Computed values

Q: What does mBJ give for Zn2Ge2PAs3 (space group C2) (remark: doubtful)?
A: The effective mass of electrons is 0.11 m0.

Q: What does rMGGAC give for GaAlPBi (space group Pmm2) (remark: doubtful)?
A: The effective mass of electrons is 0.12 m0.